{"formula": "Ag4CaBa", "sg": "P6/mmm", "xc": "r2SCAN", "average volume per atom [Å3/atom]": 26.4}
{"formula": "1T-tantalum disulfide", "xc": "r2SCAN", "bandwidth of hyperbolic dispersion [eV]": 0.31, "C* (CIE L*C*h)": 23, "CIE 1976 lightness (L*)": 71, "CIELAB a*": -3, "CIELAB b*": 22, "smallest eigenvalue of the plasma frequency tensor [eV]": 2.07}
{"formula": "AlCu4Si", "sg": "C2/m", "xc": "r2SCAN", "density [g/cm³]": 7.11, "decomposition energy (negative if stable) [meV atom⁻¹]": 66, "cohesive energy [eV atom⁻¹]": 4.06, "DOS(E_F) [per eV per atom]": 0.30}
{"formula": "TiSi3C4", "sg": "P3m1", "xc": "HSE06", "calculated lowest direct bandgap [eV]": 2.43, "density [g/cm³]": 3.57, "decomposition energy (negative if stable) [meV atom⁻¹]": 237}